Compound, Symmetry, Functional, Remark, Alloy formation enthalpy from the Cmmm parent compounds MnPt3O6 and MnPd3O6 [meV atom⁻¹]
MnPd2PtO6, Cmmm, MACE-MPA-0 (machine-learned potential), doubtful: the cell and its end members may not have kept one structure, 0.279